Compound	Symmetry	System	Theory	Remark	Highest optical phonon frequency at Γ [cm-1]
Ba2NbS2Se2	No. 139	-	PET-OMat-S (machine-learned potential)	without LO-TO splitting	342
CoGePt	No. 216	-	optB86b-vdW	without LO-TO splitting	256
Mg2PbSiP4	I-4	on the lattice of Mg2PbSiAs4	PET-OMat-S (machine-learned potential)	without LO-TO splitting	386
Au2Ga2GdSr	No. 164	-	r2SCAN	without LO-TO splitting	174
AgGaZn2	No. 160	-	r2SCAN	without LO-TO splitting	205
Nb2W3Mo4	P-3m1	+1% biaxial strain in the (0001) plane	r2SCAN	without LO-TO splitting	246
Al2As7Ga2In3	No. 160	-	PET-OMAD-S+D3(BJ) (machine-learned potential)	without LO-TO splitting	371
Al6AsSb5	No. 25	-	PBEsol	without LO-TO splitting	344